Simulation summary

[DFT (PBEsol)] MoO8SnY2 (space group I-4): modulus of rigidity (Hill average) = 30.44 GPa, Young's modulus (Voigt–Reuss–Hill average) = 85.00 GPa, elastic stiffness coefficient c11 = 247.3 GPa, elastic stiffness coefficient c12 = 115.0 GPa, elastic stiffness coefficient c13 = 76.82 GPa
[SevenNet-0 (machine-learned potential)] AlAsGa3Sb3 (space group Pmm2): modulus of rigidity (Hill average) = 18.21 GPa, Young's modulus (Voigt–Reuss–Hill average) = 48.27 GPa, Poisson's ratio (Hill) = 0.325, hardness (Vickers, empirical estimate) = 2.750 GPa, polycrystalline longitudinal elastic wave velocity vl = 3.762 km s⁻¹, transverse acoustic velocity vT in polycrystalline form = 1.915 km s⁻¹
[MACE-MPA-0 (machine-learned potential)] B2Cu2Mg (space group I4/mmm): modulus of rigidity (Hill average) = 54.69 GPa, Young's modulus (Voigt–Reuss–Hill average) = 139.2 GPa, elastic stiffness coefficient c11 = 174.4 GPa, elastic stiffness coefficient c12 = 68.02 GPa, elastic stiffness coefficient c13 = 70.49 GPa, elastic stiffness coefficient c33 = 154.7 GPa
[MACE-MPA-0 (machine-learned potential)] AgCu2InSn8 (space group I4/mmm): modulus of rigidity (Hill average) = 5.01 GPa, Young's modulus (Voigt–Reuss–Hill average) = 14.54 GPa, elastic stiffness coefficient c11 = 71.26 GPa, elastic stiffness coefficient c12 = 42.73 GPa, elastic stiffness coefficient c13 = 41.39 GPa, elastic stiffness coefficient c33 = 61.87 GPa
[rigid-ion Morse (force field)] GeMg4O8Zn2 (space group I4/mmm): modulus of rigidity (Hill average) = 87.89 GPa, Young's modulus (Voigt–Reuss–Hill average) = 220.9 GPa, maximum zone-centre phonon frequency ω_max of the modelled cell = 811.5 1/cm, E_mix (ref. Mg6GeO8 and Zn6GeO8, both Fm-3m) = 2.143 meV atom⁻¹, Poisson's ratio (Hill) = 0.257, polycrystalline longitudinal elastic wave velocity vl = 7.522 km s⁻¹
[PET-OMat-S (machine-learned potential)] Mg3AuAl3Si2 (space group P-62m): modulus of rigidity (Hill average) = 38.29 GPa, Young's modulus (Voigt–Reuss–Hill average) = 98.80 GPa, elastic stiffness coefficient c11 = 134.3 GPa, elastic stiffness coefficient c12 = 56.40 GPa, elastic stiffness coefficient c13 = 48.01 GPa, elastic stiffness coefficient c33 = 133.2 GPa
[PET-OMat-S (machine-learned potential)] NV4 (space group Cmmm): modulus of rigidity (Hill average) = 86.00 GPa, Young's modulus (Voigt–Reuss–Hill average) = 226.7 GPa, Poisson's ratio (Hill) = 0.318, polycrystalline longitudinal elastic wave velocity vl = 7.286 km s⁻¹, transverse acoustic velocity vT in polycrystalline form = 3.766 km s⁻¹, Debye characteristic temperature from elastic data = 549.4 K
[PET-OMat-S (machine-learned potential)] Sr2AuAs (space group R-3m): modulus of rigidity (Hill average) = 17.67 GPa, Young's modulus (Voigt–Reuss–Hill average) = 43.94 GPa, elastic stiffness coefficient c11 = 61.39 GPa, elastic stiffness coefficient c12 = 23.77 GPa, elastic stiffness coefficient c13 = 18.74 GPa, elastic stiffness coefficient c33 = 30.03 GPa
[MACE-MPA-0 (machine-learned potential)] FeNiPd7 (space group Fmm2): modulus of rigidity (Hill average) = 62.71 GPa, Young's modulus (Voigt–Reuss–Hill average) = 167.0 GPa, maximum zone-centre phonon frequency ω_max of the modelled cell = 209.6 1/cm, E_mix (ref. Fe2Pd7 and Ni2Pd7, both Fmmm) = -12.46 meV atom⁻¹, Poisson's ratio (Hill) = 0.332, polycrystalline longitudinal elastic wave velocity vl = 4.793 km s⁻¹
[PET-OMAD-S (machine-learned potential)] Li2PbSe2 (space group P-3m1): modulus of rigidity (Hill average) = 21.51 GPa, Young's modulus (Voigt–Reuss–Hill average) = 54.37 GPa, elastic stiffness coefficient c11 = 62.94 GPa, elastic stiffness coefficient c12 = 22.23 GPa, elastic stiffness coefficient c13 = 26.88 GPa, elastic stiffness coefficient c33 = 68.45 GPa
[PET-OMAD-S (machine-learned potential)] Al7Ti (space group P2/m): modulus of rigidity (Hill average) = 48.01 GPa, Young's modulus (Voigt–Reuss–Hill average) = 122.1 GPa, Poisson's ratio (Hill) = 0.272, polycrystalline longitudinal elastic wave velocity vl = 7.064 km s⁻¹, transverse acoustic velocity vT in polycrystalline form = 3.955 km s⁻¹, Debye characteristic temperature from elastic data = 520.0 K
[PET-OMat-S (machine-learned potential)] N3NbTa2 (space group P-62c): modulus of rigidity (Hill average) = 175.1 GPa, Young's modulus (Voigt–Reuss–Hill average) = 440.3 GPa, elastic stiffness coefficient c11 = 507.1 GPa, elastic stiffness coefficient c12 = 217.0 GPa, elastic stiffness coefficient c13 = 163.9 GPa, elastic stiffness coefficient c33 = 622.9 GPa
[PET-OMat-S (machine-learned potential)] FeGa2Al6 (space group P-62m): modulus of rigidity (Hill average) = 30.43 GPa, Young's modulus (Voigt–Reuss–Hill average) = 81.21 GPa, elastic stiffness coefficient c11 = 148.6 GPa, elastic stiffness coefficient c12 = 58.71 GPa, elastic stiffness coefficient c13 = 59.89 GPa, elastic stiffness coefficient c33 = 97.32 GPa
[MACE-MPA-0+D3(BJ) (machine-learned potential)] CsIO6Pd (space group P312): modulus of rigidity (Hill average) = 15.29 GPa, Young's modulus (Voigt–Reuss–Hill average) = 40.34 GPa, elastic stiffness coefficient c11 = 97.77 GPa, elastic stiffness coefficient c12 = 40.86 GPa, elastic stiffness coefficient c13 = 12.58 GPa, elastic stiffness coefficient c33 = 44.52 GPa
[PET-MAD-S 1.6 (machine-learned potential)] CuAg7P4 (space group P-43m): modulus of rigidity (Hill average) = 24.31 GPa, Young's modulus (Voigt–Reuss–Hill average) = 66.48 GPa, maximum zone-centre phonon frequency ω_max of the modelled cell = 274.1 1/cm, E_mix (ref. Cu2P and Ag2P, both Fm-3m) = 23.55 meV atom⁻¹, Poisson's ratio (Hill) = 0.367, polycrystalline longitudinal elastic wave velocity vl = 3.997 km s⁻¹
[BEEF-vdW] LiRhSnZr (space group F-43m): modulus of rigidity (Hill average) = 63.98 GPa, Young's modulus (Voigt–Reuss–Hill average) = 163.3 GPa, elastic stiffness coefficient c11 = 177.1 GPa, elastic stiffness coefficient c12 = 94.29 GPa, elastic stiffness coefficient c44 = 85.63 GPa
[PET-MAD-S 1.6+D3(BJ) (machine-learned potential)] Ba2MgP2 (space group Cmc21): modulus of rigidity (Hill average) = 25.64 GPa, Young's modulus (Voigt–Reuss–Hill average) = 63.62 GPa, Poisson's ratio (Hill) = 0.241, polycrystalline longitudinal elastic wave velocity vl = 4.337 km s⁻¹, transverse acoustic velocity vT in polycrystalline form = 2.534 km s⁻¹, Debye characteristic temperature from elastic data = 269.2 K
[PET-OMAD-S (machine-learned potential)] Hf2NbC2N (space group I4mm): modulus of rigidity (Hill average) = 164.3 GPa, Young's modulus (Voigt–Reuss–Hill average) = 404.6 GPa, elastic stiffness coefficient c11 = 476.2 GPa, elastic stiffness coefficient c12 = 197.4 GPa, elastic stiffness coefficient c13 = 94.94 GPa, elastic stiffness coefficient c33 = 530.1 GPa
[DFT (PBEsol)] In2LaRh2Zn (space group Cccm): modulus of rigidity (Hill average) = 34.05 GPa, Young's modulus (Voigt–Reuss–Hill average) = 92.75 GPa, maximum zone-centre phonon frequency ω_max of the modelled cell = 253.9 1/cm, Poisson's ratio (Hill) = 0.362, polycrystalline longitudinal elastic wave velocity vl = 4.194 km s⁻¹, transverse acoustic velocity vT in polycrystalline form = 1.951 km s⁻¹
[DFT (PBEsol)] AuK3S2 (space group R-3c): modulus of rigidity (Hill average) = 9.65 GPa, Young's modulus (Voigt–Reuss–Hill average) = 25.21 GPa, elastic stiffness coefficient c11 = 31.69 GPa, elastic stiffness coefficient c12 = 14.90 GPa, elastic stiffness coefficient c13 = 14.86 GPa, elastic stiffness coefficient c33 = 44.49 GPa
[DFT (PBEsol)] LiCdBi (space group F-43m): modulus of rigidity (Hill average) = 17.35 GPa, Young's modulus (Voigt–Reuss–Hill average) = 45.06 GPa, elastic stiffness coefficient c11 = 53.79 GPa, elastic stiffness coefficient c12 = 29.06 GPa, elastic stiffness coefficient c44 = 21.77 GPa, Poisson's ratio (Hill) = 0.299
[PET-OMAD-S (machine-learned potential)] Hg2PdY3 (space group P-3m1): modulus of rigidity (Hill average) = 26.98 GPa, Young's modulus (Voigt–Reuss–Hill average) = 72.46 GPa, elastic stiffness coefficient c11 = 114.5 GPa, elastic stiffness coefficient c12 = 64.22 GPa, elastic stiffness coefficient c13 = 51.96 GPa, elastic stiffness coefficient c33 = 125.8 GPa
[DFT (PBEsol)] Au2KRb (space group P4/mmm): modulus of rigidity (Hill average) = 6.76 GPa, Young's modulus (Voigt–Reuss–Hill average) = 17.99 GPa, elastic stiffness coefficient c11 = 24.12 GPa, elastic stiffness coefficient c12 = 12.59 GPa, elastic stiffness coefficient c13 = 16.75 GPa, elastic stiffness coefficient c33 = 19.43 GPa
[DFT (PBEsol)] Au3Br6CsNa2 (space group C2/m): modulus of rigidity (Hill average) = 1.72 GPa, Young's modulus (Voigt–Reuss–Hill average) = 4.90 GPa, Poisson's ratio (Hill) = 0.421, polycrystalline longitudinal elastic wave velocity vl = 1.692 km s⁻¹, transverse acoustic velocity vT in polycrystalline form = 0.625 km s⁻¹
[PET-MAD-S 1.6 (machine-learned potential)] Mg6ScY (space group P4/mmm): modulus of rigidity (Hill average) = 15.76 GPa, Young's modulus (Voigt–Reuss–Hill average) = 41.89 GPa, elastic stiffness coefficient c11 = 78.47 GPa, elastic stiffness coefficient c12 = 4.81 GPa, elastic stiffness coefficient c13 = 39.11 GPa, elastic stiffness coefficient c33 = 44.27 GPa
[MACE-MPA-0 (machine-learned potential)] Ir2Mn (space group Cmmm): modulus of rigidity (Hill average) = 158.4 GPa, Young's modulus (Voigt–Reuss–Hill average) = 390.4 GPa, Poisson's ratio (Hill) = 0.232, polycrystalline longitudinal elastic wave velocity vl = 5.108 km s⁻¹, transverse acoustic velocity vT in polycrystalline form = 3.016 km s⁻¹, Debye characteristic temperature from elastic data = 413.1 K
[DFT (PBEsol)] ZnBiS2Cl (space group C2/m): modulus of rigidity (Hill average) = 27.07 GPa, Young's modulus (Voigt–Reuss–Hill average) = 69.81 GPa, Poisson's ratio (Hill) = 0.290, polycrystalline longitudinal elastic wave velocity vl = 3.924 km s⁻¹, transverse acoustic velocity vT in polycrystalline form = 2.135 km s⁻¹
[PET-MAD-S 1.6 (machine-learned potential)] Pb2GeSn (space group R-3m): modulus of rigidity (Hill average) = 15.38 GPa, Young's modulus (Voigt–Reuss–Hill average) = 41.04 GPa, elastic stiffness coefficient c11 = 64.86 GPa, elastic stiffness coefficient c12 = 30.33 GPa, elastic stiffness coefficient c13 = 27.91 GPa, elastic stiffness coefficient c33 = 68.59 GPa
[MACE-MPA-0 (machine-learned potential)] GeSSnTe (space group R3m): modulus of rigidity (Hill average) = 14.55 GPa, Young's modulus (Voigt–Reuss–Hill average) = 38.30 GPa, elastic stiffness coefficient c11 = 66.63 GPa, elastic stiffness coefficient c12 = 24.27 GPa, elastic stiffness coefficient c13 = 25.73 GPa, elastic stiffness coefficient c33 = 38.87 GPa
[PET-OMAD-S (machine-learned potential)] Cu2HgSe2SnTe2 (space group Fmm2): modulus of rigidity (Hill average) = 18.00 GPa, Young's modulus (Voigt–Reuss–Hill average) = 48.57 GPa, Poisson's ratio (Hill) = 0.349, polycrystalline longitudinal elastic wave velocity vl = 3.415 km s⁻¹, transverse acoustic velocity vT in polycrystalline form = 1.644 km s⁻¹, Debye characteristic temperature from elastic data = 183.9 K
[DFT (PBEsol)] AlAs2Ga3Sb2 (space group Pmm2): modulus of rigidity (Hill average) = 33.46 GPa, Young's modulus (Voigt–Reuss–Hill average) = 84.38 GPa, Poisson's ratio (Hill) = 0.261, hardness (Vickers, empirical estimate) = 5.052 GPa, polycrystalline longitudinal elastic wave velocity vl = 4.504 km s⁻¹, transverse acoustic velocity vT in polycrystalline form = 2.562 km s⁻¹
[SevenNet-0 (machine-learned potential)] CsF6PtRb (space group P312): modulus of rigidity (Hill average) = 5.34 GPa, Young's modulus (Voigt–Reuss–Hill average) = 14.40 GPa, elastic stiffness coefficient c11 = 30.41 GPa, elastic stiffness coefficient c12 = 20.10 GPa, elastic stiffness coefficient c13 = 9.70 GPa, elastic stiffness coefficient c33 = 16.12 GPa